Simulation summary

## Li<sub>2</sub>PdO<sub>2</sub>(001) with a trigonal SiO<sub>2</sub>(01-11) overlayer
r²SCAN+rVV10 with HSE06 band edges results
barrier height for holes going from SiO<sub>2</sub> to Li<sub>2</sub>PdO<sub>2</sub>: -2.43 eV
barrier height for electrons going from Li<sub>2</sub>PdO<sub>2</sub> to SiO<sub>2</sub>: 2.18 eV

## BaSnO<sub>3</sub>(110) with an AgAlSe<sub>2</sub>(101) overlayer
r²SCAN+rVV10 with HSE06 band edges results
barrier height for holes going from AgAlSe<sub>2</sub> to BaSnO<sub>3</sub>: 2.22 eV
barrier height for electrons going from BaSnO<sub>3</sub> to AgAlSe<sub>2</sub>: 1.95 eV

## BaBr<sub>2</sub>(100) with a ZrGeO<sub>4</sub>(001) overlayer
r²SCAN+rVV10 with HSE06 band edges results
barrier height for holes going from ZrGeO<sub>4</sub> to BaBr<sub>2</sub>: -1.43 eV
barrier height for electrons going from BaBr<sub>2</sub> to ZrGeO<sub>4</sub>: -0.799 eV

## InP(110) with a TiS<sub>2</sub>(0001) overlayer
r²SCAN+rVV10 with HSE06 band edges results
barrier height for holes going from TiS<sub>2</sub> to InP: 0.734 eV
barrier height for electrons going from InP to TiS<sub>2</sub>: -0.0331 eV

## P-3m1 SnSe2(0001) on Fm-3m Ar(111)
r²SCAN+rVV10 with HSE06 band edges results
barrier height for holes going from SnSe<sub>2</sub> to Ar: 4.72 eV
barrier height for electrons going from Ar to SnSe<sub>2</sub>: -4.42 eV

## SnO<sub>2</sub>(101) with an YPO<sub>4</sub>(110) overlayer
r²SCAN+rVV10 with HSE06 band edges results
barrier height for holes going from YPO<sub>4</sub> to SnO<sub>2</sub>: -0.783 eV
barrier height for electrons going from SnO<sub>2</sub> to YPO<sub>4</sub>: 4.24 eV

## hexagonal MoTe<sub>2</sub>(0001) with a Rb<sub>2</sub>SnCl<sub>6</sub>(111) overlayer
r²SCAN+rVV10 with HSE06 band edges results
barrier height for holes going from Rb<sub>2</sub>SnCl<sub>6</sub> to MoTe<sub>2</sub>: -2.77 eV
barrier height for electrons going from MoTe<sub>2</sub> to Rb<sub>2</sub>SnCl<sub>6</sub>: -0.199 eV

## P-3m1 ThCu2P2(0001) on Fd-3m Si(111)
r²SCAN+rVV10 with HSE06 band edges results
barrier height for holes going from ThCu<sub>2</sub>P<sub>2</sub> to Si: 0.541 eV
barrier height for electrons going from Si to ThCu<sub>2</sub>P<sub>2</sub>: -0.225 eV

## P-3m1 Mg3Sb2(0001) on Fd-3m Si(100), fit 2
r²SCAN+rVV10 with HSE06 band edges results
barrier height for holes going from Mg<sub>3</sub>Sb<sub>2</sub> to Si: 0.348 eV
barrier height for electrons going from Si to Mg<sub>3</sub>Sb<sub>2</sub>: -0.250 eV

## Sr<sub>2</sub>TiO<sub>4</sub>(001) with a SnO<sub>2</sub>(100) overlayer
r²SCAN+rVV10 with HSE06 band edges results
barrier height for holes going from SnO<sub>2</sub> to Sr<sub>2</sub>TiO<sub>4</sub>: -2.01 eV
barrier height for electrons going from Sr<sub>2</sub>TiO<sub>4</sub> to SnO<sub>2</sub>: -2.69 eV

## Fm-3m ThO2(110) on I-42d CuInSe2(110)
r²SCAN+rVV10 with HSE06 band edges results
barrier height for holes going from ThO<sub>2</sub> to CuInSe<sub>2</sub>: -2.92 eV
barrier height for electrons going from CuInSe<sub>2</sub> to ThO<sub>2</sub>: 2.37 eV

## CdSiAs<sub>2</sub>(110) with a CaMg<sub>2</sub>N<sub>2</sub>(10-11) overlayer
r²SCAN+rVV10 with HSE06 band edges results
barrier height for holes going from CaMg<sub>2</sub>N<sub>2</sub> to CdSiAs<sub>2</sub>: -0.584 eV
barrier height for electrons going from CdSiAs<sub>2</sub> to CaMg<sub>2</sub>N<sub>2</sub>: 1.27 eV